formula, case, theory, remark, net atoms-in-molecules (Bader) charge on the adsorbate [e], change in vacuum level on adsorption [eV]
"SiMe3(NHSiMe3) adsorbed on aminated monoclinic HfO2(001), with 3.8 bridging NH2 and 3.8 bridging OH per nm²", "not dissociated, surface concentration 0.95E14 cm-2", r2SCAN+rVV10, "the surface is metastable, as it has a lower form", -0.02, 0.10